Sc3CuZn2CdSi2 [Amm2]
functional: r2SCAN-L
density of states within about 0.4 eV of the Fermi level: 0.335 states/eV per atom